Simulation summary

## amorphous mixed oxide of indium, gallium and zinc in the atomic proportions 1:4:1, O atom (bonded to 2 Ga and 1 Zn at 1.84 to 2.02 Å), melt-quench model no. 1, without defects
HSE06 on r²SCAN geometries results
remark: such values missed their lab check; a learned potential made the glass
¹⁷O quadrupolar coupling constant C_Q: 4.95 MHz

## an isolated pair of neutral Se and W atoms, lowest electronic state found, relative to the separate atoms
scalar-relativistic ωB97M-V results
remark: not checked against measurements; lacks spin-orbit coupling, which matters here
pair interaction energy at an interatomic distance of 1.6 Å: 9.348 eV
pair interaction energy at an interatomic distance of 1.8 Å: 0.207 eV
pair interaction energy at an interatomic distance of 2 Å: -3.102 eV
pair interaction energy at an interatomic distance of 2.2 Å: -3.711 eV

## a-InZnO (In:Zn = 1:3), O atom (bonded to 2 In and 2 Zn; 3.39 Å from the defect) at interstitial H (charge -1; as a hydroxyl; nearest metals In at 2.4 Å, Zn at 2.5 Å, Zn at 2.6 Å, Zn at 2.8 Å and Zn at 2.9 Å)
HSE06 on r²SCAN geometries results
remark: such values missed their lab check; a learned potential made the glass; it may ionize in a larger cell; metals trap two of the electrons, and in HSE06 such forms are almost never as stable as charge +1; includes a lasting rearrangement of the glass
¹⁷O quadrupolar coupling constant C_Q: 1.68 MHz

## gas-phase reaction e + IrI₂ → IrI + I⁺ + 2e
r²SCAN-D4//ωB97X-D3(BJ) results
remark: not checked against measurements; includes a large, rough spin-orbit shift
0 K thermochemical limit for the reaction: 13.42 eV

## Al(CH₃)ClI on the Al/Sc-terminated (111) surface of Al₃Sc
rev-vdW-DF2 results
remark: some starts fell apart, so it may be short-lived
change in zero-point energy upon adsorption: 0.01 eV
net Bader charge of the adsorbate: -0.84 e
adsorption-induced work function change at a coverage of one adsorbate per 1.16 nm²: 0.10 eV
upper end of the adsorbate's harmonic vibrational spectrum: 3018 cm⁻¹

## a-SiO₂ (4.1 OH/nm²), reaction O-H* + SnCl4 → O-SnCl3* + HCl, simulation cell cross-section 1.45 nm²
ωB97M-V//r²SCAN+rVV10 results
remark: not checked against measurements; one patch of a glass that a learned potential made; the slab has a lower form
ΔEr for forming the adsorbed products from the non-interacting reactants: -0.03 eV
reaction energy from the separated reactants to the separated products: 0.25 eV
by-product desorption energy: 0.28 eV

## decomposition of surface-bound SiBr₂N(CH₃)₂ to surface-bound N(CH₃)₂ and SiBr₂ on silicon-terminated NbSi₂(101̄2)
rev-vdW-DF2 results
remark: not checked against measurements
reaction energy with each species adsorbed separately: 0.09 eV

## bare W(110), surface W atom (bonded to 10 W, and to O of the adsorbate; 0.2 Å above the adsorbate-free surface's top heavy atom; one of 3 alike) beside intact adsorbed Hf(OMe)4, coverage 0.88 per nm²
r²SCAN+rVV10 results
minimum W–W bond length: 2.72 Å
longest W–W bond: 3.23 Å
d(W–O_ads): 2.09 Å

## aqueous cleavage of the Al-O bond of Al(OH)2(H2O)-OAl(OH)2(H2O) (a cluster model of Al2O3) by oxalic acid, 3 additional explicit water molecules, 1 M etchant, pathway in which the metal first binds the incoming group
LC-ωPBE-D3(BJ)/SMD//B3LYP-D4 results
remark: this method missed its lab check; includes the metal's uptake of water; the metal may hold too few waters; forms with a further bridge, which can be much lower, were left out
ΔGRC relative to isolated reactants (T = 25 °C): -7.6 kJ/mol
first transition-state Gibbs energy referenced to infinitely separated reactants (aluminum–oxygen bond formation and 2 hydrogen transfers, 25 °C): 8.7 kJ/mol
free-energy difference at 25 °C (first intermediate, with the bond intact and a non-water entering group attached to the metal, minus separated reactants): -39.5 kJ/mol
ΔG of the second intermediate vs. separated reactants (bond intact, new ligand other than H2O on the metal, 25 °C): -106.4 kJ/mol
free energy of the third transition state (Al-O bond breaking) with respect to the isolated reactants at 25 °C: -26.2 kJ/mol
free energy of the product complex with respect to the isolated reactants at 25 °C: -64.1 kJ/mol

## unsupported (001) nanosheet comprising 6 cationic layers of antipolar Pbca-Hf₀.₅Zr₀.₅O₂, Miller indices referred to a 10.0 × 5.2 × 5.1 Å cell, alternating Hf and Zr planes, under +3% biaxial strain, clean surfaces
r²SCAN on r²SCAN+rVV10 geometries results
remark: not checked against measurements
surface formation energy (mean of both faces, relative to the equally strained crystal): 1.70 J/m2
energy with respect to strain-free monoclinic bulk (P21/c): 612.4 meV per cation
parent-crystal energy at the film's strain, referenced to the bulk monoclinic P21/c phase at zero strain: 118.6 meV per cation
absolute difference in E_vac between the top and bottom surfaces: 0.00 eV

## the reaction Rh(cyclo[C(CH2)CHCHCHCH])(chd)* → Rh(chd)* + cyclo[C(CH2)CHCHCHCH]* on Rh(211), chd: 1,3-cyclohexadiene
harmonic transition-state theory on r²SCAN+rVV10//rev-vdW-DF2 results
remark: the same calculation in rev-vdW-DF2 missed its lab check on barriers; a bond is so stretched that an adsorbate may be little more than its pieces; no saddle, as the path falls straight to the products; the slab's lower magnetic state isn't used
log10(kf/s⁻¹) at 200 °C: 10.8
log10(kf/s⁻¹) at 300 °C: 11.2
log10(kf/s⁻¹) at 400 °C: 11.4

## clean Al(111), Si atom (bonded to 2 H and 2 Cl, and to Al of the surface) of intact adsorbed SiH2Cl2, θ = 0.91 nm⁻²
r²SCAN on r²SCAN+rVV10 geometries results
remark: partly dissociated, with a bond stretched by over 18%; at best metastable, as a reacted form is lower
ground-state Bader charge of Si: 1.32 e
Bader charge on core-ionised Si, counting the hole's positive charge: 0.80 e
change in adsorbate Bader electron population from the ground state to the core-hole state (overestimates electron transfer): 0.60

## H_i near the interface of Al₀.₂₅Ga₀.₇₅N grown pseudomorphically on GaN(0001), 2.5 Å into the Al0.25Ga0.75N from interface 1, the Ga face, (0001), of GaN against Al0.25Ga0.75N, bonded to 1 N at charge +1, bonded to 3 Ga at charge -1
DFT-HSE06 results
remark: one site in one model; a metastable level; this method missed its lab check; includes rebonding
vertical transition level relative to the valence band maximum of GaN, q = 0 → -1: 3.10 eV
relaxation energy after the vertical transition from charge 0 to -1: 1.19 eV
vertical transition level relative to the valence band maximum of GaN, q = -1 → 0: 1.01 eV
relaxation energy after the vertical transition from charge -1 to 0: 0.90 eV
ΔQ (0/-1): 4.0 amu^½ Å

## clean Ru(0001), reaction MoO2Cl2 → MoO2Cl2* (between the inhibitors) at a full inhibitor layer of butanethiol (bound by BuSH → C4H9S* + ½ H2; 5.7 per nm²), less one molecule per cell,, simulation cell cross-section 1.57 nm²
rev-vdW-DF2//r²SCAN+rVV10 results
remark: not checked against measurements
ΔEr for forming the adsorbed products from the non-interacting reactants: -2.54 eV

## an antiparallel bilayer of PtS2 sliding from AbC AcB to AbC BaC stacking, at +2% biaxial strain, sites lettered from the bottom, anions in capitals
optB86b-vdW results
remark: the same calculation in r2SCAN+rVV10 missed its lab check; sensitive to the choice of valence shells
Frenkel–Kontorova soliton width for a shear wall: 3.01 nm

## W₅Si₃ [I4/mcm], tungsten interstitial
DFT-r2SCAN results
remark: this method missed its lab check on diffusion in compounds; its lowest form is W on Si's site plus Si interstitial; a lower path may exist
Esp − E_unrec (∥ c), saddle point minus unreconstructed defect: 1.66 eV

## pristine AlN(101̄0), Al atom (in AlCl2; bonded to 2 Cl, and to 2 N and Al of the surface) of reacted AlCl3 (split into AlCl2 (on Al and N) and Cl (on Al)), θ = 1.08 nm⁻²
HSE06 ΔSCF on r²SCAN+rVV10 geometries results
remark: its lab check passed, but had no case like this; other products may be lower
aluminum 2p3/2 core-electron binding energy shift (ΔCEBE) from the same level in the substrate: 2.40 eV

## Cu native-oxide surrogate, Cu₂O(100) with 5.6 bridging OH per square nanometer, reaction HfCp(OMe)3 → Hf(C5H5)(OMe)2* + OMe* (with one of the surface's OH pulled off it and onto the Hf, so that the unit has no bond to the surface; HfCp(OMe)3 = (cyclopentadienyl)trimethoxohafnium), simulation cell cross-section 1.43 nm²
HSE06-D3(BJ)//r²SCAN+rVV10 results
remark: not checked against measurements; a product has no bond to the surface, and might desorb
ΔEr for forming the adsorbed products from the non-interacting reactants: -1.27 eV

## the aqueous cleavage of the Si-Si bond of SiH2(OH)-SiH2BH3⁻ (a cluster model of boron-doped silicon) by HF2⁻, 3 further explicit waters, etchant at 1 mol/L, associative path
r²SCAN-D4/SMD//B3LYP-D4 results
remark: this method missed its lab check; continuum solvation is poor at so high a charge
ΔGRC relative to isolated reactants (T = 25 °C): 17.2 kJ/mol
ΔG of the adduct intermediate with respect to the separate reactants at 25 °C: 52.4 kJ/mol
TS2 free energy relative to the sum of the isolated reactants (Si-Si breaking, transfer of 2 H, T = 25 °C): 115.1 kJ/mol
free energy of the product complex with respect to the isolated reactants at 25 °C: -95.5 kJ/mol

## CH₃CF₂⁺ + CF₃⁻ channel in the electron-impact ion-pair dissociation of gas-phase CF₃CF₂CH₃, parent molecule: 1,1,1,2,2-pentafluoropropane
CCSD(T)//ωB97X-D3(BJ) results
remark: not checked against measurements
0 K thermochemical limit for the reaction: 10.15 eV

## gas-phase reaction La(NEt2)3 → LaH(NEt2)2 + EtN=CHMe
PBE0-D3(BJ) results
remark: not checked against measurements
ΔH_298K for the reaction: 182.0 kJ/mol
reaction entropy at 298 K and 1 bar: 200 J/(mol K)

## an isolated pair of neutral Si and La atoms, lowest electronic state found, relative to the separate atoms
scalar-relativistic CCSD(T) results
remark: not checked against measurements
pair interaction energy at an interatomic distance of 0.6 Å: 833.5 eV
pair interaction energy at an interatomic distance of 0.7 Å: 502.3 eV
pair interaction energy at an interatomic distance of 0.8 Å: 318.0 eV
pair interaction energy at an interatomic distance of 0.9 Å: 214.2 eV
pair interaction energy at an interatomic distance of 1 Å: 150.6 eV
pair interaction energy at an interatomic distance of 1.1 Å: 105.3 eV

## low-density amorphous InGaZnO₄ (5.53 g/cm³), In atom (bonded to 5 O; to 6 O without the defect; 2.52 Å from the defect) at an O vacancy (charge +2; the missing O was bonded to 1 In, 2 Ga and 1 Zn; nearest metals Ga at 2.1 Å, Ga at 2.2 Å, In at 2.5 Å, Zn at 2.8 Å and Ga at 3.7 Å)
HSE06 on r²SCAN geometries results
remark: such values missed their lab check, which had only other elements; a learned potential made the glass
¹¹⁵In C_Q: 328 MHz

## the reaction SiF* → F* + Si* on Co/Si-terminated CoSi(100)
rev-vdW-DF2 results
transition-state F–Si bond length for the bond being broken: 1.86 Å
magnitude of the imaginary vibrational wavenumber at the saddle point, slab kept rigid: 135 cm⁻¹
Bader charge on the adsorbate in the transition state (net): -0.24 e
ZPE correction to Ea,fwd: -0.04 eV